Calculated properties

| formula | case | method | remark | Bader charge of C (ground state) [e] | Bader charge of C (with the core hole, counting its charge) [e] | adsorbate's gain of Bader electrons with the core hole (which overstates the charge transfer) | range of the initial-state C 1s shifts over the like atoms (highest less lowest) [eV] |
|---|---|---|---|---|---|---|---|
| OH-terminated α-cristobalite SiO₂(101) bearing 4.9 single Si–OH groups per square nanometer | C atom (in C3H9O3Si; bonded to 3 H and Si; one of 2 alike) of the adsorbed product of the step O-SiMe3* + O3 → O-SiMe2(CH2-OOOH)* (earlier: SiMe3(NMe2) binds at O-H and loses NMe2 as HNMe2), adsorbed at a surface density of 0.61 × 10¹⁴ per cm² | r2SCAN on r2SCAN+rVV10 geometries | the product may have lower forms | -0.78 | -1.43 | 0.07 | 0.11 |